Compound	Space group	System	Method	Remark	Result
wurtzite BeO	P6_3mc, #186	nickel replacing beryllium, sublattice concentration 1/36	r2SCAN+rVV10	-	net magnetic moment of the simulation cell (spin only) 2 μ_B; maximum local spin moment 1.553 μ_B
AgNO3	R-3c, #167	mercury replacing silver, sublattice concentration 1/6	PBEsol	doubtful: the moment doesn't fit the electron count, so bands are partly filled on this k-mesh	net magnetic moment of the simulation cell (spin only) 0.895 μ_B; maximum local spin moment 0.250 μ_B
ferroelectric LiTaO3	R3c, #161	cobalt replacing lithium, sublattice concentration 1/8	PBEsol	-	net magnetic moment of the simulation cell (spin only) 2 μ_B; maximum local spin moment 1.940 μ_B
scheelite-type SrMoO4	I41/a	Rh substituting for Mo, 25% Rh	mTASK	-	net magnetic moment of the simulation cell (spin only) 1 μ_B; maximum local spin moment 0.450 μ_B
CoPt9Ni2	P4/mmm, #123	neutral vacancy on the platinum sublattice (site 3 of 4), calculated in a cell of 48 atoms	r2SCAN	doubtful	net magnetic moment of the simulation cell (spin only) 24.69 μ_B
Ba2LaRuO6	R-3	Pt substituting for Ru, 1 in 4	r2SCAN+rVV10	not the ground state	net magnetic moment of the simulation cell (spin only) 8 μ_B; maximum local spin moment 1.731 μ_B
Ti3In	Fm-3m, #225	neutral indium antisite on the titanium site (next to 4 In and 4 Ti), calculated in a cell of 32 atoms	r2SCAN	doubtful	net magnetic moment of the simulation cell (spin only) 21.5 μ_B
fergusonite LuNbO4	-	cadmium replacing lutetium, sublattice concentration 1/4	HLE16	-	net magnetic moment of the simulation cell (spin only) 1.004 μ_B; maximum local spin moment 0.099 μ_B